First-principles data

According to AM05, monoclinic CsKZn2SbP (space group C2/m) (remark: doubtful: it includes the strain energy of another functional's geometry) has a mixing energy relative to CsKZn2Sb2 and CsKZn2P2 in the P-3m1 structure of 19.32 meV atom⁻¹.